| Compound | Symmetry | Theory | Remark | Result |
|---|---|---|---|---|
| Cr1 Fe1 K4 O8 | P2_1/m | r2SCAN+U | - | ΔEf -1.75 eV per atom |
| crystal of ZnTe grown at anion share 0.2 and a temperature of 800 °C, with phosphorus doping of 10^16.65 per cm³ | - | r2SCAN | in holes, at the solubility limit | log₁₀(doping limit/cm⁻³) 20.24 |
| Tl2GaAlTe4 | I-42m | the study of doping limits (r2SCAN+rVV10, against HSE06's band edges) | - | depth of the n-type pinning level below the bottom of the conduction band -0.31 eV |
| Ga1 Ir1 Mg1 | Pnma | r²SCAN | - | density 9.68 g/cm³; energy above the convex hull of competing phases 25 meV atom⁻¹; cohesive energy 4.39 eV per atom; N(EF) 0.37 per eV per atom |
| Cu8Sn2S9 | P1 | GGA-PBEsol | - | magnetic moment per atom 0.00 μB per atom |
| Bi2 Ca1 Mg2 | P-3m1 | HSE | - | calculated direct gap Eg^dir 1.12 eV |
| Al3 Pd1 | Pnma | r²SCAN | - | calculated band gap 0.00 eV |
| fourfold-coordinated vacancy in Y2O3 at Δμ(O) = −4 eV | - | r2SCAN (Freysoldt) | - | first-electron trap depth 2.44 eV; lattice relaxation energy for the first electron 0.899 eV; U_eff 1.14 eV; Eb 0.000 eV |
| O10 P3 Tl5 | C2 | HSE | - | calculated direct gap Eg^dir 4.45 eV |
| Cu3Pd overlayer on Ir(111) (35 °C, 100 Pa) | - | PBE | counted from water less hydrogen | ΔE(O*) 0.67 eV |
| Bi4 K3 Te8 | R-3m | r²SCAN | - | atomic volume 39.0 Å^3/atom |
| Bi1 Ca2 O6 Tl1 | R3 | r²SCAN | - | atomic volume 14.3 Å^3/atom |